Calculated properties

Cd4ZnS5 (space group R3m) by r²SCAN, of the electrons alone, at long wavelengths → birefringence 0.016, RI 2.348
ThGeSe (space group I4/mmm) by r²SCAN → mean atomic volume 24.3 A^3/atom
Fe2Al4Si5O18 (space group Cccm) by r²SCAN+U → mass per unit volume 2.72 g cm⁻³, formation energy with respect to competing phases 6 meV per atom; vs experimental value: density 2.77 g/cm³ (sekaninaite, orthorhombic)
Cd3MnTe4 (space group Pmm2) by r²SCAN, with PBEsol+U's ε∞ → highest optical phonon frequency for q → 0 including the nonanalytic term 191 1/cm, static birefringence 0.0288
VMo (space group Cmmm) by r²SCAN → modulus of elasticity in shear 75 GPa, modulus of elasticity in tension 203 GPa
AlSiCN (space group Pmn2_1), temperature: 300 by Boltzmann equation in r²SCAN → average κ_L at room temperature (BTE, r2SCAN) 255.34 W m⁻¹ K⁻¹, worst-direction phonon thermal conductivity k_ph at room temperature (Boltzmann transport, r2SCAN) 234.43 W m⁻¹ K⁻¹, max/min LTC anisotropy at room temperature (DFT-r2SCAN + BTE) 1.25, average phonon broadening relative to mode frequency at room temperature from the BTE with the r2SCAN functional 0.18 %, wave-like tunneling fraction of the lattice thermal conductivity at room temperature from the Boltzmann transport equation with r2SCAN 0.04 %
ZnAlAsSe (space group Pmm2) by HSE06 → mean atomic volume 23.1 A^3/atom
LiNiMnO4 (space group Imma), start: r²SCAN+U by DFT (r²SCAN+U) → E_g (r2SCAN+U starting point of G0W0) 0.52 eV
HfTi4Te10 (space group C2/m) by r²SCAN+rVV10 → formation enthalpy -0.85 eV per atom
BaMn(AsO4)2 (space group C2/m) by r²SCAN+U → modulus of elasticity in shear 45 GPa, modulus of elasticity in tension 109 GPa
(1 0 1) La4Cu3Sb8 surface (space group I-42m) by r²SCAN → surface energy γ 0.73 J/m²
Y2Ir2Sn (space group Immm), start: r²SCAN by G0W0@r²SCAN → inelastic lifetime τ of 2 eV electrons in the G0W0 approximation 5.6 fs, G0W0 electron inelastic mean free path at 2 eV 2.2 nm, G0W0 hole lifetime at 2 eV 5.3 fs, hot-hole inelastic mean free path λ_h at 2 eV from one-shot GW 1.5 nm, G0W0 electron inelastic mean free path at 5 eV 0.55 nm
Mn6Ga2C (space group Fm-3m) by r²SCAN, at 300 K with vibrations → equilibrium volume at room temperature (r2SCAN + phonons) 13.23 A^3/atom
(0 0 1) SbTeSe4 surface (space group P2/m) by r²SCAN+rVV10 → surface energy γ 0.18 J/m²
CdNi2TeO6 (space group R3), gap: HSE06, wavelength: 589, thickness: 500 by r²SCAN+U with independent particles and HSE06's gap, at long wavelengths → independent-particle refractive index in the long-wavelength limit 2.039, long-wavelength birefringence in the independent-particle approximation 0.021
CePtZn (space group Pnma) by r²SCAN+rVV10 (remark: the magnetic order is undecided) → total magnetic moment per atom 0.32 Bohr magnetons per atom